Simulation summary

r²SCAN gives orthorhombic Y3Pt2Ga9 [Immm] a bulk modulus of 99 GPa.